Task: estimate the ωB97M-V//ωB97X-D3(BJ) result for the gas-phase dissociation LaCl2(SMe)⁻ → LaCl2⁻ + SMe (remark: not checked against measurements).
Answer: dissociation energy at 0 K 3.71 eV

Task: estimate the HSE06 on r²SCAN+rVV10 geometries result for polar orthorhombic HfO2 (space group Pca2_1) with 12.5% of the cations replaced by Sc and 12.5% by Nb (zero stress, single Hf24Sc4Nb4O64 SQS, homogeneous polarization switching via the tetragonal phase) (remark: not checked against measurements).
Answer: switching barrier 65.5 meV per formula unit

Task: estimate the r²SCAN+rVV10 result for layered hexagonal AlN (layers constrained to be planar) co-doped with 4.17% Ca on the cation sublattice and 4.17% O on the anion sublattice (stress-free, Al46Ca2N46O2 SQS supercell, one configuration).
Answer: effective coordination number of O 3.0 and mean bond length of O 1.892 Å

Q: What does DFT-HSE06 give for near-interface oxygen vacancy in a-Al2O3/a-SiO2 (2.6 Å into the a-Al2O3 layer from interface 1, bonded to 3 Al, EF at EV(a-Al2O3), reference: O2 molecules) (remark: one site in one model; not checked against measurements)?
A: The formation energy (charge +1) is 1.92 eV, the formation energy (charge 0) is 5.80 eV and the formation energy (charge -1) is 11.79 eV.

Task: estimate the DFT-r2SCAN result for the Σ13 (320)[001] symmetric tilt grain boundary in diamond-cubic Ge.
Answer: radius of the largest interstitial hole, to the nearest nucleus 2.64 Å

Q: What does rev-vdW-DF2 give for one Br solute atom at a substitutional site 2.0 Å under the FM Ni(111) surface (remark: this method missed its lab check on pure metals)?
A: The substitution energy (Br taken from gaseous HBr minus ½ H2, Ni returned to ferromagnetic solid Ni) is 2.70 eV and the segregation energy (from the like site 4.0 Å deep, negative if this site is favored) is 0.04 eV.

Q: What does r²SCAN+rVV10 give for the reaction C5HF6O2* + H2O → Hhfac + OH* at a full inhibitor layer of hexafluoroacetylacetone (enol) (bound by Hhfac → C5HO2F6* + ½ H2; 2.7 per nm²) on clean Cu(111) (1.48 nm² periodic slab model)?
A: The H-O distance at the transition state (a bond that the reaction forms) is 1.13 Å, the O-H distance at the transition state (a bond that the reaction breaks) is 1.30 Å, the O-Cu distance at the transition state (a bond that the reaction breaks, shortest of 4) is 2.02 Å, the O-Cu distance at the transition state (a bond that the reaction breaks, longest of 4) is 2.83 Å, the lower bound on the transition state's imaginary frequency is 506 cm-1 and the zero-point correction to the transition-state energy (relative to the separated reactants) is -0.03 eV.

Task: estimate the DFT-HSE06 result for Ni incorporated on the In sublattice (Ni_In) in bixbyite diindium trioxide in Ia-3, cubic (most favourable atomic arrangement for each defect charge) (remark: the supercell may bias an open shell's anisotropy; not checked against measurements).
Answer: lowest principal value of the elastic dipole (positive if it expands the crystal) (charge 0) -13.8 eV, middle principal value of the elastic dipole (positive if it expands the crystal) (charge 0) -9.7 eV and highest principal value of the elastic dipole (positive if it expands the crystal) (charge 0) -7.4 eV

Task: estimate the PBEsol on r²SCAN geometries result for interstitial O (in the electrode's outer plane that the polarization points away from; nearest its centre are O at 0.0 Å, W at 1.9 Å and W at 2.0 Å) in a stack of orthorhombic Hf0.5Zr0.5O2 between W(001) electrodes with 6.0 more O per nm² (remark: atoms' shifts narrowly missed their lab check; one small model of the interface; the stack has a lower, rebuilt form).
Answer: initial-state W 4f binding-energy shift caused by the defect (one atom 1.9 Å from the defect's centre) 0.73 eV, initial-state W 4f binding-energy shift caused by the defect (one atom 2.0 Å from the defect's centre) 0.33 eV, initial-state W 4f binding-energy shift caused by the defect (mean over 2 atoms 2.1 Å from the defect's centre) 0.45 eV, initial-state O 1s binding-energy shift caused by the defect (one atom 2.5 Å from the defect's centre) -0.26 eV, initial-state O 1s binding-energy shift caused by the defect (one atom 2.6 Å from the defect's centre) 0.06 eV and initial-state O 1s binding-energy shift caused by the defect (one atom 2.7 Å from the defect's centre) -0.05 eV

Q: What does transition-state theory on RPBE with PBEsol's prefactor give for an Mo adatom at a close-packed step on Mo(110) with Ti at alternate step-edge sites (remark: the same calculation in r2SCAN+rVV10 missed its lab check on barriers; the adatom is metastable, as it's lower once it enters or rearranges the surface; the added element's arrangement is assumed; the prefactor is assumed, and may be tenfold off)?
A: The rate per path of descending the step by exchange (25 °C) is 1.1 s⁻¹, the rate per path of descending the step by exchange (100 °C) is 310 s⁻¹, the rate per path of descending the step by exchange (250 °C) is 200000 s⁻¹ and the rate per path of descending the step by exchange (400 °C) is 7.4e+06 s⁻¹.

Q: What does r²SCAN + SOC give for Li2AuSn in F-43m (r2SCAN structure)?
A: The mean Fermi velocity is 10.8 ×10⁵ m/s.

Q: What does CCSD(T)//ωB97X-D3(BJ) give for the gas-phase dissociative ionization e⁻ + c-C5H10 → C5H9 (SMILES [CH]1CCCC1) + H⁺ + 2 e⁻ (parent molecule: cyclopentane)?
A: The thermochemical threshold energy at 0 K is 17.69 eV.

Q: What does PBE0-D3(BJ)//ωB97X-D3(BJ) give for the gas-phase dissociation GaMe3(NH3) → GaMe3 + NH3 (remark: not checked against measurements)?
A: The bond dissociation energy at 0 K is 0.66 eV.

Task: estimate the r²SCAN+rVV10 on rescaled rev-vdW-DF2 geometries result for a single Mo_Si defect 0.4 Å beneath the Si-terminated NbSi2(10-12) surface (remark: the same calculation in rev-vdW-DF2 missed its lab check on pure metals).
Answer: substitution energy (Mo taken from solid Mo, Si returned to solid Si) 2.22 eV and segregation energy (from the like site 4.1 Å deep, negative if this site is favored) -0.09 eV

Task: estimate the ωB97M-V/SMD//B3LYP-D4 with no outer waters result for the aqueous conversion of [Hg(C3H3O4)(OH)(H2O)2] (distorted seesaw, singlet, ligand bound by 1 carboxyl O, protonated at carboxyl O) to [Hg(C3H3O4)(OH)(H2O)] (T-shaped, singlet, ligand bound by 1 carboxyl O, protonated at carboxyl O) (balanced by liquid water; ligand, in any protonation state: malonate) (remark: not checked against measurements).
Answer: standard Gibbs energy change at 25 °C -7.1 kJ/mol

Task: estimate the binary-encounter-Bethe (BEB) theory on Hartree-Fock orbitals with an ωB97M-V threshold result for gaseous MgH(OEt) (name: ethoxohydridomagnesium) (remark: not checked against measurements).
Answer: total electron-impact ionization cross section at 70 eV 11.0 Å², total electron-impact ionization cross section at 100 eV 10.6 Å², total electron-impact ionization cross section at 200 eV 8.30 Å², total electron-impact ionization cross section at 500 eV 4.82 Å² and total electron-impact ionization cross section at 1000 eV 2.91 Å²

Task: estimate the DFT-PBEsol result for perovskite SrTiO3 with 6 Sr replaced by Ba in a supercell of 8 formula units (solid solution modeled by a single SQS, zero applied stress, Cm space group, a ≤ b ≤ c in pseudocubic notation) (remark: the same calculation in r2SCAN+rVV10 missed its lab check; the cell is polar, so this may be a frozen ferroelectric's response; omits the quantum motion that keeps real SrTiO3 non-polar).
Answer: soft-mode frequency along a 152 cm-1, soft-mode frequency along b 153 cm-1, soft-mode frequency along c 153 cm-1, soft-mode share of the ionic permittivity along a 0.33, soft-mode share of the ionic permittivity along b 0.21 and soft-mode share of the ionic permittivity along c 0.21

Q: What does DFT-r2SCAN give for an ordered alloy with Ge substituting for 1 of 8 Al atoms in aluminium nitride in P6_3mc, hexagonal (wurtzite, charge-neutral Al7GeN8 supercell, space group P3m1, uniaxial tension along [0001], other stress components relaxed) (remark: run without spin, though a magnetic state lies lower at the highest stress)?
A: The true tensile stress (at 1% tensile strain) is 2.62 GPa, the true tensile stress (at 2.5% tensile strain) is 6.69 GPa, the true tensile stress (at 5% tensile strain) is 13.6 GPa, the true tensile stress (at 7.5% tensile strain) is 20.3 GPa, the true tensile stress (at 10% tensile strain) is 26.2 GPa and the true tensile stress (at 12.5% tensile strain) is 30.6 GPa.

Q: What does PBEsol on r²SCAN geometries give for an O vacancy (2.0 Å into the monoclinic HfO2(010) from the electrode's outer plane; nearest its centre are Hf at 2.3 Å, Ti at 2.3 Å and Hf at 2.4 Å) in a stack of stack of HfO2 (monoclinic, (010) orientation) between TiN(001) electrodes with its oxygen content raised by 3.7 atoms/nm² (remark: atoms' shifts narrowly missed their lab check; one small model of the interface; a lower structure may be missing)?
A: The initial-state N 1s binding-energy shift caused by the defect (one atom 2.8 Å from the defect's centre, the lower in value of 2 sorts there) is 0.10 eV, the initial-state N 1s binding-energy shift caused by the defect (one atom 2.8 Å from the defect's centre, the higher in value of 2 sorts there) is 0.20 eV, the initial-state O 1s binding-energy shift caused by the defect (one atom 2.8 Å from the defect's centre) is 0.23 eV, the initial-state Hf 4f binding-energy shift caused by the defect (one atom 3.0 Å from the defect's centre) is -0.14 eV, the initial-state O 1s binding-energy shift caused by the defect (mean over 2 atoms 3.1 Å from the defect's centre) is 0.13 eV and the initial-state N 1s binding-energy shift caused by the defect (one atom 3.2 Å from the defect's centre, the lower in value of 2 sorts there) is -0.01 eV.

Q: What does HSE06-D3(BJ)//r²SCAN+rVV10 give for the reaction O-SiMe2(NMe2)* + H2O → O-SiMe2(OH)* + HNMe2 (co-reactant's ligand exchange; following O-H* + SiMe2(NMe2)2 → O-SiMe2(NMe2)* + HNMe2; the grafted Si is bonded to one O of the surface) on amorphous SiO2 surface bearing 4.1 OH groups per nm² (1.45 nm² simulation cell) (remark: r2SCAN+rVV10 missed its lab check on barriers; a higher saddle may lie on the way; one patch of a glass that a learned potential made; the saddle covers only a later part of the step)?
A: The activation barrier (from the adsorbed state) is 0.78 eV, the transition-state energy (relative to the separated reactants) is 0.21 eV, the reverse barrier (from the adsorbed products) is 0.94 eV and the overall barrier (largest rise from any state to a later one, desorption included) is 0.81 eV.

Task: estimate the HSE06 on r²SCAN geometries result for an O atom (bonded to 2 Ga and 1 Zn; 3.66 Å from the defect) at interstitial H (charge -1; as a hydroxyl; nearest metals Ga at 2.4 Å, Ga at 2.5 Å, Zn at 2.8 Å, Ga at 2.9 Å and Ga at 3.1 Å) in amorphous InGaZnO4 (remark: such values missed their lab check; a learned potential made the glass; metals trap two of the electrons, and in HSE06 such forms are almost never as stable as charge +1).
Answer: quadrupole coupling C_Q of ¹⁷O 5.88 MHz

Q: What does DFT-r2SCAN give for Zr diffusion by exchange with a vacancy in titanium trialuminide in I4/mmm, tetragonal (substituting for Al, as a complex with a vacant Al site) (remark: this method missed its lab check; an upper bound)?
A: The activation energy of diffusion at a fixed vacancy concentration is 1.08 eV.

Q: What does r²SCAN+rVV10 give for the reaction Si-Si + H2O → Si-OH + H-Si of one molecule with one Si-Si bond in hydrogenated amorphous silicon carbide (SiC:H) with 42% H (modelled as Si40C44H60) (at one 2.49 Å bond picked for a low product, with the attacked Si bonded to 1 H, 2 C and 1 Si, and the leaving Si to 3 C and 1 Si at angles of 98°, 107° and 135° to the bond, in the product) (remark: the glass is a bond-switching model)?
A: The distance from the attacked Si to the leaving Si is 3.91 Å, the distance from the attacked Si to the molecule's O is 1.66 Å, the distance from the molecule's O to the transferred H is 2.32 Å and the distance from the leaving Si to the transferred H is 1.46 Å.

Task: estimate the CCSD(T)//ωB97X-D3(BJ) result for dissociative electron attachment to gas-phase GeHI yielding H⁻ and GeI (remark: not checked against measurements).
Answer: thermochemical threshold energy at 0 K 2.03 eV